DFT results

- LaCo2Ge (R-3m): LDA DOS within ~0.4 eV of EF 0.956 states/eV per atom
- Hf2TiCN2 (I4mm): PW91 DOS within ~0.4 eV of EF 0.315 states/eV per atom
- Mn4S5O3 (Pm): PBEsol (remark: not the ground state) DOS within ~0.4 eV of EF 0.382 states/eV per atom, spin polarisation in the vicinity of the Fermi level -0.82 %, maximum spin magnetic moment on a single atom 2.873 μB, MnO2–MnS2 mixing energy (Pnma endmembers as reference) 96.44 meV per atom
- trigonal Pd2As (No. 157), Si_As center (site 1 of 2), 1 in 9: r2SCAN DOS within ~0.4 eV of EF 0.462 states/eV per atom
- orthorhombic Pb3CdSn2TeSe5 (No. 65): r2SCAN DOS within ~0.4 eV of EF 0.055 states/eV per atom
- trigonal TiTa2Nb3N6 (No. 156): r2SCAN DOS within ~0.4 eV of EF 0.283 states/eV per atom
- hexagonal SrCuSb (No. 194), Sc_Sr center, 12.5% Sc: PBEsol DOS within ~0.4 eV of EF 0.384 states/eV per atom
- β-Sb2Te3 (No. 12), Cd_Sb center (site 2 of 2), 1 in 12: PBEsol DOS within ~0.4 eV of EF 0.545 states/eV per atom
- TaV2 Laves phase (No. 227), W_Ta center, 1 in 8: BLYP DOS within ~0.4 eV of EF 1.238 states/eV per atom
- rhombohedral Li3Al2 (No. 166), Zn_Al center, 12.5% Zn: PBEsol DOS within ~0.4 eV of EF 0.227 states/eV per atom
- B20-type RhGe: PBEsol (remark: doubtful) DOS within ~0.4 eV of EF 0.328 states/eV per atom
- tetragonal CoGa3 (No. 136): revPBE DOS within ~0.4 eV of EF 0.419 states/eV per atom
- orthorhombic TiMo3S4Se4 (No. 25): LDA DOS within ~0.4 eV of EF 0.351 states/eV per atom
- tetragonal TiNbRu2 (No. 123), under +1% of biaxial strain in the (001) plane: PBEsol (remark: doubtful) DOS within ~0.4 eV of EF 0.834 states/eV per atom
- hexagonal Mo2CrN3 (No. 187): PBE DOS within ~0.4 eV of EF 0.653 states/eV per atom
- WMoN2 (P3m1): PBE DOS within ~0.4 eV of EF 0.661 states/eV per atom
- triclinic Hf4Zr4C3N5 (No. 1): r²SCAN+D3(BJ) DOS within ~0.4 eV of EF 0.251 states/eV per atom
- monoclinic ordered Ta0.5Nb0.5Ga3 (No. 12): AM05 DOS within ~0.4 eV of EF 0.231 states/eV per atom
- rhombohedral HfTi3C3N (No. 160), W_Ti center (site 2 of 3), 1 in 12: PBE DOS within ~0.4 eV of EF 0.241 states/eV per atom
- rhombohedral Hf3NbC4 (No. 166), S_C center (next to 6 Hf), 1 in 16: AM05 DOS within ~0.4 eV of EF 0.222 states/eV per atom
- trigonal ordered SnS0.5SeTe0.5 (No. 156), Sb_Te center, under -1% of biaxial strain in the (0001) plane (on the ordered crystal's own axes), 1 in 4: PBE+D3 DOS within ~0.4 eV of EF 0.288 states/eV per atom
- orthorhombic ordered Ta0.25Nb0.75N (No. 25), V_Nb⁰ center (site 2 of 3), 32-atom cell: LDA DOS within ~0.4 eV of EF 0.246 states/eV per atom
- WMoAl10 (P312): LDA DOS within ~0.4 eV of EF 0.199 states/eV per atom
- trigonal Ti3VAl2C2 (No. 156), N_C center (next to 3 Ti and 3 V), 25% N: r2SCAN DOS within ~0.4 eV of EF 0.442 states/eV per atom